compound	space group	method	RPA interlayer binding energy [meV Å⁻²]
CdI2-type GeI2	P-3m1	the RPA on parting layers (on PBEsol's orbitals, with r2SCAN+U+rVV10's spacing and relaxation)	12.6